At the r2SCAN meta-GGA level, the (110) surface plane of O8Sb2Zn3 (space group C2/c) shows an ionization energy of 7.40 eV.